Calculated properties

Calculations on an Al atom (in CH4AlO; bonded to O and C, and to 2 O of the surface) of the adsorbed product of the step O-AlMe2* + H2O → O-AlMe(OH)* + CH4 (earlier: AlMe3 monomer binds at O-H and loses Me as CH4) on hydroxylated α-Al2O3(0001) (15.3 bridging OH/nm²) (adsorbate coverage of 0.73 per nm²) with HSE06 ΔSCF on r²SCAN+rVV10 geometries (remark: its lab check passed, but had no case like this; the product may have lower forms) yield an aluminum 2p3/2 core-electron binding energy shift (ΔCEBE) from the same level in the substrate of -0.15 eV.